Calculated properties

otherwise H-passivated Si(001)-2×1 surface, reaction AsH3(g) → AsH2* + H* (dissociative adsorption) at neighbouring atoms of two dimers in one row (bare Si and bare Si), lateral cell area of 2.36 nm² | r2SCAN+rVV10 (remark: not checked against measurements) | adsorption energy before reaction (negative if bound) -0.67 eV | reaction energy (from the separated reactants to the product) -2.72 eV
Cl-terminated Si(001)-(2×1) with a subsurface C neighbour (one atom, just below the reaction site), reaction H2(g) + Cl* → H* + HCl(g) (exchange with a surface group; the two bonds swap partners) at a surface Si atom, lateral cell area of 2.36 nm² | rev-vdW-DF2//r2SCAN+rVV10 (remark: not checked against measurements) | adsorption energy before reaction (negative if bound) -0.04 eV | reaction energy (from the separated reactants to the separated products) 0.72 eV | reaction energy (from the separated reactants to the adsorbed products, before desorption) 0.57 eV | desorption energy of the gaseous product 0.15 eV
α-cristobalite SiO<sub>2</sub>(101) surface with a coverage of 4.9 F/nm², etch step (*O)3SiF + Cl(g) → (*O)2SiClF + *O• (Cl• breaking the Si-O back bond, from the Si side), 1.63 nm² slab model | r2SCAN+rVV10 (remark: not checked against measurements; without the halogen atom's spin-orbit coupling) | adsorption energy before reaction (negative if bound) -0.22 eV | reaction energy (from the separated reactants to the product) 0.94 eV
Si(001)-(2×1):H, reaction GeH3SiH3(g) + H* → GeH3* + SiH4(g) (exchange with a surface group; the molecule's Ge atom gives one of its own H atoms to the leaving group, and takes the surface's) at a surface Ge atom next to Ge, lateral cell size 2.36 nm² | r2SCAN+rVV10 (remark: not checked against measurements) | adsorption energy before reaction (negative if bound) -0.35 eV | reaction energy (from the separated reactants to the separated products) -0.42 eV | reaction energy (from the separated reactants to the adsorbed products, before desorption) -0.57 eV | desorption energy of the gaseous product 0.15 eV
clean α-Al<sub>2</sub>O<sub>3</sub>(1-102), etch step HCl(g) → Cl (on 1 Al) + H (on 1 O) (HCl splitting its H-Cl bond, starting over Al and O), A = 1.22 nm² per surface cell | r2SCAN+rVV10 (remark: not checked against measurements) | adsorption energy before reaction (negative if bound) -0.56 eV | reaction energy (from the separated reactants to the product) -2.04 eV
β-Si<sub>3</sub>N<sub>4</sub> (0001) surface with NH<sub>2</sub> and NH densities of 6.0 and 6.0 nm⁻², respectively, reaction N-GaMe2* + NH3 → N-GaMe(NH2)* + CH4 (co-reactant's ligand exchange; following N-H* + GaMe3 → N-GaMe2* + CH4; the grafted Ga is bonded to one N and one NH2 of the surface), lateral cell area of 1.50 nm² | ωB97M-V//r2SCAN+rVV10 (remark: not checked against measurements) | adsorption energy before reaction (negative if bound) -0.43 eV | reaction energy (from the separated reactants to the separated products) -0.56 eV | reaction energy (from the separated reactants to the separated products, at the best site found) -0.82 eV | reaction energy (from the separated reactants to the adsorbed products, before desorption) -0.72 eV | desorption energy of the gaseous product 0.17 eV
fluorinated wurtzite ZnO(10-10), with 11.9 F per nm², ligand transfer F* + AlCl(CH3)2 → CH3* + AlFCl(CH3), which hands CH3 to a top Zn atom (originally bonded to 4 F and 1 O), 1.34 nm² cell | r2SCAN+rVV10 (remark: not checked against measurements; the surface is metastable, as it has a lower form) | adsorption energy before reaction (negative if bound) -2.04 eV | reaction energy (from the separated reactants to the separated products) -0.37 eV | reaction energy (from the separated reactants to the adsorbed products, before desorption) -2.39 eV | desorption energy of the gaseous product 2.01 eV | reaction energy (from the separated reactants to the separated products, in the surface's lowest form found) -0.55 eV
2×1 reconstruction of the clean Ge(001) surface, reaction SiH2Cl2(g) → SiHCl2* + H* (dissociative adsorption) at the two atoms of one dimer (bare Ge and bare Ge), lateral cell area of 2.56 nm² | RPBE//r2SCAN+rVV10 (remark: not checked against measurements) | adsorption energy before reaction (negative if bound) 0.15 eV | reaction energy (from the separated reactants to the product) -0.82 eV
clean α-MoO<sub>3</sub>(010), ligand transfer O* + Hacnac → O-H* + acnac* (acnac = 4-iminopent-2-en-2-olate), which hands acnac to a top Mo atom (originally bonded to 6 O), A = 1.29 nm² per surface cell | HSE06-D3(BJ)//r2SCAN+rVV10 (remark: not checked against measurements; its electronic state is in doubt; the slab may be too thin) | adsorption energy before reaction (negative if bound) -0.42 eV
otherwise clean InP(001) with the (2×4) mixed-dimer reconstruction, reaction H2(g) + CH3* → H* + CH4(g) (exchange with a surface group; the molecule's H atom bonds to the surface group's C atom, and the rest of the molecule stays on the surface) at a surface In atom, neighbouring P atom carrying H, lateral cell area 2.77 nm² | RPBE//r2SCAN+rVV10 (remark: not checked against measurements) | adsorption energy before reaction (negative if bound) 0.02 eV | reaction energy (from the separated reactants to the separated products) -0.51 eV | reaction energy (from the separated reactants to the adsorbed products, before desorption) -0.45 eV | desorption energy of the gaseous product -0.07 eV
clean Ru(0001), reaction TaCl5 → TaCl4* + Cl* (dissociative adsorption), lateral cell area of 1.01 nm² | RPBE//r2SCAN+rVV10 (remark: not checked against measurements) | adsorption energy before reaction (negative if bound) -1.25 eV | reaction energy (from the separated reactants to the product) -1.09 eV | reaction energy (from the separated reactants to the product, at the best site found) -1.91 eV
hydroxylated monoclinic HfO2(-111), with 2.3 terminal OH and 2.3 bridging OH per nm², reaction O-HfCl3* + H2O → O-HfCl2(OH)* + HCl (co-reactant's ligand exchange; following O-H* + HfCl4 → O-HfCl3* + HCl; the grafted Hf is bonded to two O and one OH of the surface), 1.31 nm² cell | HSE06-D3(BJ)//r2SCAN+rVV10 (remark: not checked against measurements) | adsorption energy before reaction (negative if bound) -1.37 eV | reaction energy (from the separated reactants to the separated products) -0.03 eV
bare anatase TiO2(101), etch step SF6(g) → F (on 1 Ti) + SF5 (on 1 O) (SF6 breaking its S-F bond), 1.16 nm² cell | HSE06-D3(BJ)//r2SCAN+rVV10 (remark: not checked against measurements) | adsorption energy before reaction (negative if bound) -0.33 eV | reaction energy (from the separated reactants to the product) -1.22 eV
AlN(0001), with three F for every four top Al atoms, etch step *AlF + HF(g) → *AlF-F + H (on 1 N) (HF splitting its H-F bond), reactant geometry around one N of the site: r(N-Al) = 1.91, 1.91, 1.91, 1.91 Å, in-plane cell area 1.00 nm² | HSE06-D3(BJ)//r2SCAN+rVV10 (remark: not checked against measurements; the polar slab has an unscreened field) | adsorption energy before reaction (negative if bound) -1.39 eV | reaction energy (from the separated reactants to the product) -0.91 eV
H-covered pseudomorphic Si<sub>0.75</sub>Ge<sub>0.25</sub>(001)-2×1 with the in-plane lattice of Si, film strain −1.0%, reaction PH3(g) + H* → PH2* + H2(g) (exchange with a surface group; the two bonds swap partners) at a surface Si atom, lateral cell area of 2.36 nm² | r2SCAN+rVV10 (remark: not checked against measurements; one random arrangement of the alloy) | adsorption energy before reaction (negative if bound) -0.20 eV | reaction energy (from the separated reactants to the separated products) -0.28 eV | reaction energy (from the separated reactants to the adsorbed products, before desorption) -0.30 eV | desorption energy of the gaseous product 0.02 eV